{"formula": "interstitial Rh atom in borosilicate glass with a B:Si ratio of 4:15", "case": "charge state +2, ground-state site in each structural model, averaged over models", "xc": "r²SCAN", "remark": "the glass is a bond-switching model", "net Bader charge of Rh [e]": 1.19, "net spin moment [μ_B]": 2}